Computed values

- rhombohedral Ga₅NP₄ (R3m, no. 160): r²SCAN lowest q = 0 optical phonon frequency ν_opt (minus sign if imaginary) 60.14 cm⁻¹
- tetragonal Y₂VSbO₈ (I-4m2, no. 119): PET-OMAD-S (machine-learned potential) lowest q = 0 optical phonon frequency ν_opt (minus sign if imaginary) 91.89 cm⁻¹, orientation-averaged phonon thermal conductivity at 300 K 3.259 W/mK, lattice thermal conductivity perpendicular to the c axis at 300 K 3.009 W/mK, c-axis phonon thermal conductivity κph at T = 300 K 3.758 W/mK, orientation-averaged phonon thermal conductivity at 300 K for isotopically pure material 3.262 W/mK
- MgCd2Zn3S6 (Pmm2): PBEsol lowest q = 0 optical phonon frequency ν_opt (minus sign if imaginary) 41.19 cm⁻¹, orientationally averaged electronic relative permittivity εr,∞ 5.814, orientation-averaged phonon thermal conductivity at 300 K 8.756 W/mK, orientation-averaged phonon thermal conductivity at 300 K for isotopically pure material 9.139 W/mK, isotropically averaged refractive index n(λ → ∞) 2.411
- w-BAs, under 16 GPa: r²SCAN lowest q = 0 optical phonon frequency ν_opt (minus sign if imaginary) 135.4 cm⁻¹, orientation-averaged phonon thermal conductivity at 300 K 1201 W/mK, lattice thermal conductivity perpendicular to the c axis at 300 K 1280 W/mK, c-axis phonon thermal conductivity κph at T = 300 K 1044 W/mK, orientation-averaged phonon thermal conductivity at 300 K for isotopically pure material 1376 W/mK; vs expt.: BAs (F-43m) at ambient pressure: thermal conductivity = 1000 W/(m K); BAs (zincblende, F-43m): thermal conductivity = 1000 W/(m K) (single crystal, grown by chemical vapor transport); BAs (zincblende, F-43m) at ambient pressure: thermal conductivity = 1300 W/(m K) (single crystal, 298 K, nearly defect-free)